r²SCAN predicts that YIr2O6 (P-31m, no. 162) has a maximum magnetic moment on an individual atom of 0.63 μ_B, a J_s of 0.00 T and a min(E_non-FM) − E_FM of -9 meV per magnetic atom.
r²SCAN predicts that Gd2ReO5 (P4/n, no. 85) has a maximum magnetic moment on an individual atom of 6.85 μ_B, a J_s of 0.00 T and a min(E_non-FM) − E_FM of -2 meV per magnetic atom.